First-principles data

ordered Mg$_{0.5}$Zn$_{0.5}$Te in P-4m2 by r²SCAN+rVV10 → density 4.66 g/cm³, energy above competing phases 20 meV/atom, cohesive energy 2.87 eV/atom
thallium(I) metavanadate in Pbcm by r²SCAN → density 6.05 g/cm³, energy above competing phases 2 meV/atom, cohesive energy 5.16 eV/atom; vs lab value: density 6.09 g/cm³ (290 K)
W2AlB2 in I-4m2 by r²SCAN → density 12.49 g/cm³, energy above competing phases 19 meV/atom, cohesive energy 6.71 eV/atom, states at Fermi level 0.28 per eV per atom
Sc$_{5}$SbSe$_{4}$ in Immm by r²SCAN → density 5.14 g/cm³, energy above competing phases 44 meV/atom, cohesive energy 4.93 eV/atom, states at Fermi level 0.57 per eV per atom